When a Hf_{Al} center in theta-Al2O3 (C2/m) (Al site type: 6 × O at mean 1.93 Å, spin polarization 0 μB at q = +1 and 1 μB at q = 0) is calculated with DD-r2SCAN (remark: such barriers missed their lab check, and real ones can be far lower), the classical electron trapping barrier from configuration-coordinate potential energy curves, defect charge +1 before capture is 0.05 eV and the Eb (Marcus), electron capture, q = +1 is 0.01 eV.

When Bi on Ga's site in beta-Ga2O3 (C2/m) (on the Ga site with 6 O neighbours at a mean 2.00 Å, net spin 1 μB at charge +1 and 0 μB at charge 0) is calculated with HSE06 (remark: from an extrapolated curve; such barriers missed their lab check, and real ones can be far lower), the classical electron trapping barrier from configuration-coordinate potential energy curves, defect charge +1 before capture is 0.32 eV.

When a F_{i}-Mg_{Si} pair in 4H-SiC (P63mc) (at the k site of Si, total magnetic moment 2 μ_B for q = +1 and 1 μ_B for q = 0) is calculated with DD-r2SCAN (remark: the spin is unsure; the carrier changes its orbital on the way; such barriers missed their lab check, and real ones can be far lower), the classical hole trapping barrier from configuration-coordinate potential energy curves, defect charge 0 before capture is 0.12 eV and the Marcus activation energy for hole capture by the defect in charge state 0 is 0.03 eV.

When a V_{O}-V_{O} pair in HfZrO4 (Pc) (O site with Hf×2, Zr×2 at ⟨d⟩ = 2.19 Å plus O site with Hf×2, Zr×2 at ⟨d⟩ = 2.19 Å, spin moment 1 μB at q = +1, 0 μB at q = 0, metastable configuration for q = +1) is calculated with HISS (remark: such barriers missed their lab check, and real ones can be far lower), the classical electron trapping barrier from configuration-coordinate potential energy curves, defect charge +1 before capture is 0.38 eV and the Eb (Marcus), electron capture, q = +1 is 0.37 eV.

We ran HSE06 on a Sb_{Hf} center in tetragonal HfSiO4 (I41/amd) (μ_tot(q = -2) = 1 μB, μ_tot(q = -3) = 0 μB) (remark: one charge is never the lowest (negative U); a lower electronic state was found; one vibration describes it poorly; such barriers missed their lab check, and real ones can be far lower) and found that its classical electron trapping barrier from configuration-coordinate potential energy curves, defect charge -2 before capture is 0.53 eV, its Eb (Marcus), electron capture, q = -2 is 0.21 eV and its Marcus activation energy for hole capture by the defect in charge state -3 is 2.23 eV.

We ran r²SCAN on a Mg_{Ti} center in anatase TiO2 (I41/amd) (μ_tot(q = +2) = 2 μB, μ_tot(q = +1) = 1 μB) (remark: the same atoms are lower as another defect; one charge would lose its carrier to a band; from an extrapolated curve; such barriers missed their lab check, and real ones can be far lower) and found that its classical electron trapping barrier from configuration-coordinate potential energy curves, defect charge +2 before capture is 0.47 eV and its Eb (Marcus), electron capture, q = +2 is 0.73 eV.

We ran r²SCAN on vanadium (V, which isn't a vacancy) on La's site in hexagonal La2O3 (P-3m1) (net spin 1 μB at charge +1 and 2 μB at charge 0) (remark: the host also self-traps holes; from an extrapolated curve; such barriers missed their lab check, and real ones can be far lower) and found that its classical hole trapping barrier from configuration-coordinate potential energy curves, defect charge 0 before capture is 0.38 eV.

We ran DD-r2SCAN on a V_{O}-C_{Si} pair in alpha-quartz SiO2 (P3221) (total magnetization (μB): 1 for q = +1, 0 for q = 0, metastable minimum for q = +1) (remark: one charge is never the lowest (negative U); one vibration describes it poorly; from an extrapolated curve; such barriers missed their lab check, and real ones can be far lower) and found that its classical hole trapping barrier from configuration-coordinate potential energy curves, defect charge 0 before capture is 0.33 eV.

We ran r²SCAN on N on O's site in monoclinic ZrO2 (P21/c) (on the O site with 4 Zr neighbours at a mean 2.21 Å, net spin 1 μB at charge 0 and 0 μB at charge -1, in a metastable form at charge 0) (remark: one charge is never the lowest (negative U); such barriers missed their lab check, and real ones can be far lower) and found that its classical electron trapping barrier from configuration-coordinate potential energy curves, defect charge 0 before capture is 1.15 eV.

We ran HSE06 on a Pb_{Mg} center in cubic MgO (Fm-3m) (μ_tot(q = +2) = 0 μB, μ_tot(q = +1) = 1 μB) (remark: such barriers missed their lab check, and real ones can be far lower) and found that its classical electron trapping barrier from configuration-coordinate potential energy curves, defect charge +2 before capture is 0.80 eV, its Eb (Marcus), electron capture, q = +2 is 0.79 eV, its classical hole trapping barrier from configuration-coordinate potential energy curves, defect charge +1 before capture is 0.51 eV and its Marcus activation energy for hole capture by the defect in charge state +1 is 0.39 eV.

When As on N's site next to interstitial N in wurtzite GaN (P63mc) (net spin 1 μB at charge 0 and 0 μB at charge -1) is calculated with DD-r2SCAN (remark: the pair isn't bound at some charges; such barriers missed their lab check, and real ones can be far lower), the classical electron trapping barrier from configuration-coordinate potential energy curves, defect charge 0 before capture is 0.01 eV and the Eb (Marcus), electron capture, q = 0 is 0.00 eV.

When a La_{Hf}-C_{O} pair in monoclinic HfO2 (O site type: 3 × Hf at mean 2.08 Å, spin polarization 0 μB at q = +3 and 1 μB at q = +2) is calculated with r²SCAN (remark: it has rearranged away from the named sites; the host also self-traps holes; such barriers missed their lab check, and real ones can be far lower), the classical hole trapping barrier from configuration-coordinate potential energy curves, defect charge +2 before capture is 0.11 eV and the Marcus activation energy for hole capture by the defect in charge state +2 is 0.14 eV.

We ran r²SCAN on Ni on Y's site in cubic Y2O3 (Ia-3) (on the Y site with 6 O neighbours at a mean 2.28 Å, net spin 1 μB at charge 0 and 2 μB at charge -1) (remark: the carrier changes its orbital on the way; the host also self-traps holes; from an extrapolated curve; such barriers missed their lab check, and real ones can be far lower) and found that its classical hole trapping barrier from configuration-coordinate potential energy curves, defect charge -1 before capture is 0.00 eV.

We ran r²SCAN on C on N's site next to a vacancy of N in β-Si3N4 (P63/m) (on the N site with 3 Si neighbours at a mean 1.74 Å and the N site with 3 Si neighbours at a mean 1.74 Å, net spin 1 μB at charge -1 and 0 μB at charge -2, in a metastable form at charge -1) (remark: the pair isn't bound at some charges; such barriers missed their lab check, and real ones can be far lower) and found that its classical electron trapping barrier from configuration-coordinate potential energy curves, defect charge -1 before capture is 0.31 eV, its Eb (Marcus), electron capture, q = -1 is 0.31 eV and its Marcus activation energy for hole capture by the defect in charge state -2 is 1.15 eV.

We ran DD-r2SCAN on N on O's site next to interstitial H in bixbyite In2O3 (Ia-3) (net spin 0 μB at charge +2 and 1 μB at charge +1, in a metastable form at charge +2) (remark: one charge is never the lowest (negative U); a lower electronic state was found; one vibration describes it poorly; from an extrapolated curve; such barriers missed their lab check, and real ones can be far lower) and found that its classical electron trapping barrier from configuration-coordinate potential energy curves, defect charge +2 before capture is 0.33 eV and its Eb (Marcus), electron capture, q = +2 is 0.06 eV.

We ran r²SCAN on Ge on Si's site next to S on Si's site in diamond cubic Si (Fd-3m) (net spin 0 μB at charge +2 and 1 μB at charge +1) (remark: such barriers missed their lab check, and real ones can be far lower) and found that its classical hole trapping barrier from configuration-coordinate potential energy curves, defect charge +1 before capture is 0.03 eV.